compound, space group, system, method, remark, ⁷⁵As isotropic hfcc [MHz], ⁷⁵As anisotropic hyperfine constant b (A∥ = a + 2b) [MHz]
zinc blende gallium arsenide, "F4̄3m, cubic", "vacancy-Si pair (V_{Ga}–Si_{As}), charge -1, spin 1/2, about Cs symmetry, nucleus: As with 3 Ga at 2.42 to 2.46 Å, 3.74 Å from the atom with the most spin, mean of 2 alike", r²SCAN on HSE06 geometries, this charge is never the stable one; the isotropic part lacks core polarization; in a test radical the isotropic part was over 25% off the all-electron value, 107, 10.6